First-principles data

Task: estimate the MACE-MPA-0 (machine-learned potential) result for B4Ge (Cm, no. 8).
Answer: G_Hill 79.35 GPa, Hill-averaged Young's modulus 202.0 GPa, ω_max(Γ) of the simulation cell 839.4 cm⁻¹, Poisson's ratio from the Hill-averaged bulk and shear moduli 0.273, longitudinal wave speed cL in a polycrystal 8.057 km/s and S-wave velocity of the polycrystalline material 4.505 km/s